DFT results

MgSiF6 in P312; hybrid DFT (HSE06); formation energy -3.45 eV per atom
Rb2MoO4 in C2/m; DFT (r2SCAN); formation energy -2.27 eV per atom [observed: formation enthalpy = -1493.7 kJ/mol, or -2.2116 eV/atom]
lithium calcium indium fluoride LiCaInF6 in P-31c; DFT (r2SCAN); formation energy -3.36 eV per atom
lithium germanide LiGe in I4_1/a; DFT (PBE); formation energy -0.29 eV per atom
cesium lithium tungsten oxide CsLiWO4 in I-4; DFT (r2SCAN); formation energy -2.42 eV per atom
ZrSiTe in P4/nmm; r²SCAN+rVV10; formation energy -0.92 eV per atom
lanthanum yttrium carbide La2YC6 in C2/m; DFT (r2SCAN); formation energy -0.33 eV per atom
high-temperature Li3InBr6; optB86b-vdW; formation energy -1.27 eV per atom
barium beryllium arsenide Ba2BeAs2 in Pnnm; r²SCAN+rVV10; formation energy -1.04 eV per atom
magnesium manganese palladium oxide MgMn2PdO6 in Cmmm; r²SCAN+U; formation energy -1.83 eV per atom
CsFe2O3Cl in R3m; DFT (PBE); formation energy -1.41 eV per atom
barium gadolinium fluoride BaGdF5 in C2/c; DFT (PBE); formation energy -3.93 eV per atom
lead vanadium oxide PbVO3 in P4mm; r²SCAN+U+rVV10; formation energy -2.06 eV per atom
LiCaVO4 in I-4; r²SCAN+U; formation energy -2.77 eV per atom
V-Ni compound VNi8 in I4/mmm; r²SCAN+rVV10; formation energy -0.09 eV per atom
titanium osmium phosphide TiOsP2 in P2_1/m; r²SCAN+rVV10; formation energy -0.75 eV per atom
Li-Ir-Ga compound LiIrGa3 in R-3m; DFT (PBE); formation energy -0.30 eV per atom
OsPS in P2_1/c; DFT (r2SCAN); formation energy -0.57 eV per atom
rubidium telluride Rb2Te in R-3; r²SCAN+rVV10; formation energy -1.07 eV per atom
barium beryllium hafnium oxide Ba2Be2HfO6 in R-3m; DFT (r2SCAN); formation energy -3.23 eV per atom
cesium zirconium vanadium fluoride CsZrVF7 in Cmcm; r²SCAN+U; formation energy -3.58 eV per atom
titanium chloride Ti2Cl in R-3m; r²SCAN+rVV10; formation energy -0.90 eV per atom
magnesium nickel tungsten nitride MgNi2WN4 in I4/mmm; DFT (r2SCAN); formation energy -0.27 eV per atom
lanthanum tin selenide La3SnSe3 in I4/mmm; r²SCAN+rVV10; formation energy -1.99 eV per atom
alpha-ZnAl2S4; HSEsol; formation energy -1.21 eV per atom
Pb2GaSbO6 in R3; r²SCAN+rVV10; formation energy -1.61 eV per atom
scandium zirconium telluride Sc8ZrTe in Cmc2_1; DFT (PBEsol); formation energy -0.25 eV per atom
KSb(AsO4)2 in R-3; DFT (r2SCAN); formation energy -1.52 eV per atom
hafnium tantalum nitride Hf3Ta2N4 in P6_3/mmc; DFT (r2SCAN); formation energy -1.56 eV per atom
strontium gadolinium iron oxide SrGd2Fe2O7 in P4_2/mnm; r²SCAN+U; formation energy -2.88 eV per atom
BaTaO2F3 in P4/nmm; DFT (r2SCAN); formation energy -3.63 eV per atom
lithium vanadium oxide Li3VO4 in P-43n; r²SCAN+U; formation energy -2.37 eV per atom